Calculated properties

| formula | space group | method | result |
|---|---|---|---|
| CaC<sub>2</sub>N<sub>2</sub>S<sub>2</sub> | C2/c | hybrid DFT (HSE06) | mean S NN distance 1.621 Å |
| Ba<sub>3</sub>GeS<sub>3</sub>O<sub>2</sub> | Cmm2 | DFT (r2SCAN) | mean S NN distance 2.491 Å |
| Cd3Al3Sb3SO2 | Cm | DFT (r2SCAN) | mean S NN distance 2.248 Å; mean O NN distance 1.771 Å |
| RbScC<sub>2</sub>S<sub>2</sub>O<sub>4</sub> | P-1 | DFT (r2SCAN) | mean S NN distance 1.762 Å |
| Sn<sub>6</sub>SiS<sub>6</sub>O<sub>2</sub> | Imm2 | r²SCAN+rVV10 | mean S NN distance 2.384 Å |
| AgHgPS4 | Pc | DFT (r2SCAN) | mean S NN distance 2.059 Å |
| Y<sub>2</sub>Cu<sub>2</sub>Te<sub>3</sub>S | Cm | DFT-PBEsol | mean S NN distance 2.250 Å; mean Te NN distance 2.587 Å |
| Ba2CaB2S6 | C2/m | hybrid DFT (HSE06) | mean S NN distance 1.814 Å |
| Li<sub>2</sub>SOH<sub>2</sub> | Pmn2<sub>1</sub> | hybrid DFT (HSE06) | mean S NN distance 1.343 Å |
| BaAg<sub>2</sub>SiS<sub>3</sub>Se | Cm | DFT (r2SCAN) | mean S NN distance 2.128 Å |